Computed values

When TiSeF8 (P-1) is calculated with r2SCAN+rVV10, the cell volume per atom is 14.2 Å3/atom.
When Hg2Sn (Fm-3m) is calculated with r2SCAN+rVV10, the formation energy is 0.12 eV per atom.